- SiGe (F-43m) with B on 6.25% of the Si sites (1.5×10²¹ cm⁻³), ordered alloy, periodic array of neutral dopants, at the undoped r2SCAN lattice, no spin-orbit coupling: TASK on r2SCAN geometries (remark: the same calculation in HSE06 missed its lab check) optical effective mass (undoped host with as many holes in rigid bands) 0.321 m_e, unscreened plasma energy (undoped host with as many holes in rigid bands) 2.51 eV